With PET-OMat-S (machine-learned potential), we obtain for orthorhombic Fe$_{3}$NiB$_{2}$ in Fmm2 (+2.25% shear strain between [001] and [100]) a strain energy E$_{s}$ of 1.634 meV atom⁻¹ and a shear stress τ of 2.639 GPa.